tetragonal strontium hafnium zirconium oxide Sr3HfZr2O9 [P4/mmm], uniaxial strain ∥ [001]: -1% by revTPSS -> strain-induced change in total energy 1.636 meV atom⁻¹, uniaxial stress (tension positive) -3.354 GPa